At the r2SCAN+rVV10 level, iPrOH adsorbed on bare AlN(10-10) (adsorbed without dissociation, 1.08/nm²) (remark: at best metastable, as a reacted form is lower in r2SCAN+rVV10) shows a net Bader charge of the adsorbate of -0.06 e and a change in vacuum level on adsorption of -1.21 eV.
At the rev-vdW-DF2 level, atomic O adsorbed on Mo(110) precovered with 7.1 F per nm² (1.12 nm² cell) shows a net Bader charge of the adsorbate of -1.01 e, a ΔΦ_ads of 0.08 eV and a maximum harmonic vibrational wavenumber of the adsorbate of 537 1/cm.
According to r2SCAN+rVV10, acetone adsorbed on bare Ru(0001) (adsorbed without dissociation, 0.99/nm²) has a net Bader charge of the adsorbate of -0.54 e and a change in work function on adsorption (ΔΦ) of -0.79 eV.
At the r2SCAN+rVV10 level, Sn(NMe2)4 adsorbed on α-cristobalite SiO2(101) with 2.4 OSiMe3 and 2.4 OH per nm² (adsorbed without dissociation, 0.61/nm²) (remark: one of several forms of this termination; at best metastable, as a reacted form is lower in r2SCAN+rVV10) shows a net Bader charge of the adsorbate of 0.07 e and a change in vacuum level on adsorption of -0.20 eV.
At the rev-vdW-DF2 level, Mo(cyclo[CCHCHCHCHCH]) adsorbed on Si-terminated hexagonal MoSi2(10-11) shows a net Bader charge of the adsorbate of -0.34 e, a work function shift on adsorption at 1 adsorbate per 1.07 nm² of -1.06 eV and a maximum harmonic vibrational wavenumber of the adsorbate of 3110 1/cm.
At the r2SCAN+rVV10 level, HF on the fluorinated (111) surface of bixbyite Y2O3 carrying 9.3 F atoms per nm² (adsorbed without dissociation, 0.52/nm²) (remark: one of several forms of this termination; at best metastable, as a reacted form is lower in r2SCAN+rVV10) shows a net Bader charge of the adsorbate of -0.04 e and a change in vacuum level on adsorption of 0.15 eV.
At the rev-vdW-DF2 level, CH3CH(CH2)OH* on Cu(111) shows a net Bader charge of the adsorbate of -0.24 e, a work function shift on adsorption at 1 adsorbate per 0.9 nm² of -0.87 eV and a maximum harmonic vibrational wavenumber of the adsorbate of 3608 1/cm.
At the r2SCAN+rVV10 level, hexafluoroacetylacetone (enol) adsorbed on TiN(111), with a full layer of NH in the places of the next N (coverage 1.08 per nm², intact) (remark: an idealized termination; a bond of the surface opens) shows a net Bader charge of the adsorbate of -1.16 e and a change in work function on adsorption (ΔΦ) of 2.10 eV.